Computed values

r²SCAN+D3(BJ) run on α-As₂Te₃ (C2/m), -4.5% strain applied along the [001] axis finished: longest Te–X distance (X = first-shell neighbor) = 3.201 angstrom, mean ε_trans = 1.158 %
PBEsol run on AuGeTe4 (C2/m), -2.4% biaxial strain in the (010) plane finished: longest Te–X distance (X = first-shell neighbor) = 3.222 angstrom, strain component in the direction normal to (010) = 2.619 %
HSE06 run on In₄S₂Te₃Se (P1), -2% (010) biaxial strain finished: longest Te–X distance (X = first-shell neighbor) = 2.844 angstrom, strain component in the direction normal to (010) = 1.611 %
HSE06 run on FeAsTe (P2₁/c), -3% strain applied along the [010] axis finished: longest Te–X distance (X = first-shell neighbor) = 2.648 angstrom, mean ε_trans = 0.408 %
r²SCAN run on BeZnSeTe (Pmm2), +1.2% strain applied along the [001] axis finished: longest Te–X distance (X = first-shell neighbor) = 2.600 angstrom, mean ε_trans = -0.389 %
r²SCAN run on CuAlSTe (Cc), +3% (001) biaxial strain finished: longest Te–X distance (X = first-shell neighbor) = 2.633 angstrom, strain component in the direction normal to (001) = -3.539 %
HSE06 run on Cd₃Zn₂STe₄ (Cm), -2.4% (010) biaxial strain finished: longest Te–X distance (X = first-shell neighbor) = 2.814 angstrom, strain component in the direction normal to (010) = 2.083 %
r²SCAN+rVV10 run on PtTe₅ (Cmmm) finished: longest Te–X distance (X = first-shell neighbor) = 3.536 angstrom
r²SCAN run on gamma-TeO₂ (P2₁2₁2₁), -1.2% strain applied along the [100] axis finished: longest Te–X distance (X = first-shell neighbor) = 2.184 angstrom, mean ε_trans = 0.150 %
r²SCAN run on Li₃PTeSe₃ (Cm), +0.75% (100) biaxial strain finished: longest Te–X distance (X = first-shell neighbor) = 2.962 angstrom, strain component in the direction normal to (100) = -0.494 %
r²SCAN run on LaTeO₃F (P-1), +1% strain applied along the [100] axis finished: longest Te–X distance (X = first-shell neighbor) = 1.883 angstrom
HSE06 run on CsAuMgTe2 (Cmme), +3% biaxial strain in the (010) plane finished: longest Te–X distance (X = first-shell neighbor) = 2.841 angstrom, strain component in the direction normal to (010) = -2.246 %
r²SCAN run on CdMg₃S₂Te₂ (Pm), +1.5% (001) biaxial strain finished: longest Te–X distance (X = first-shell neighbor) = 2.810 angstrom, strain component in the direction normal to (001) = -1.118 %